Simulation summary

Task: estimate the GGA-PBEsol result for AlO (space group Imm2, orthorhombic) (on the lattice of GaO).
Answer: lowest zone-center optical phonon frequency (negative if imaginary) 192.6 cm-1

Q: What does r2SCAN+rVV10 give for Zr3InN (space group Pm-3m)?
A: The calculated band-gap energy is 0.00 eV.